Q: What does hybrid DFT (HSE06) give for MnTe in Fm-3m (+1.5% biaxial strain in the (111) plane) (remark: not the ground state)?
A: The theoretical band gap is 0.0 eV.
Experiment gives unstrained MnTe (NiAs type, P63/mmc) an optical gap of 1.3 eV (bulk, p-d transition).

Task: estimate the HSE06@PBE result for a free-standing 2D crystal of Bi2Te3.
Answer: theoretical band gap 1.4 eV

Task: estimate the GW (G0W0@PBEsol) result for Nowotny–Juza LiZnP.
Answer: theoretical band gap 1.8 eV
Experimentally, it has a band gap of 2.04 eV (direct).

Task: estimate the DFT-PBEsol result for TiBiFe2O6 in R3 (+0.8% strain applied along the [1-100] axis) (remark: not the ground state).
Answer: theoretical band gap 0.0 eV

Q: What does rev-vdW-DF2 give for TiTaWN3 in Pm (under an applied pressure of 1.5 GPa)?
A: The theoretical band gap is 0.0 eV.

Q: What does LDA+U give for Cd4Zn2S5Te in P3m1 (remark: doubtful: the gap is so narrow that the bands may be crossed or inverted)?
A: The theoretical band gap is 0.1 eV.

Q: What does PBE+D3 give for In2GaP3 in Imm2 (-0.75% strain applied along the [100] axis)?
A: The theoretical band gap is 0.7 eV.

Task: estimate the hybrid DFT (HSE06) result for NaAuBr3 in C2/m.
Answer: theoretical band gap 0.8 eV

Task: estimate the vdW-DF result for Sc2Ge2Te5 in P-3m1 (-2.4% uniaxial strain along [0001]).
Answer: theoretical band gap 0.6 eV

Task: estimate the GW (G0W0@PBEsol) result for zinc blende ZnTe.
Answer: theoretical band gap 2.2 eV
In experiments on it, the band gap is 2.25 eV (cubic, 300 K).

Q: What does DFT-PBEsol give for ordered Sn0.75Ge0.25O2 in Immm (-0.75% strain applied along the [010] axis)?
A: The theoretical band gap is 0.4 eV.

Q: What does hybrid DFT (HSE06) give for AuBiO2 in P4mm?
A: The theoretical band gap is 0.0 eV.